Simulation summary

Formula & System & Method & Remark & Segregation energy from the same defect in bulk WSi2 (negative if bound) [eV] \\
\hline
diffusion of the interstitial O along the coincidence interface of tetragonal WSi2(110) with Ti-terminated TiN(111) & matched at 4:9 surface cells, rotated by 0.2°, TiN strained by 1.2% and 0.4% & PBEsol & the same calculation in r2SCAN missed its lab check; an idealized interface & -3.73 \\
diffusion of the interstitial F along the (112)[1-10] symmetric tilt grain boundary in C11b WSi2 & - & PBEsol & not checked against measurements & -3.40 \\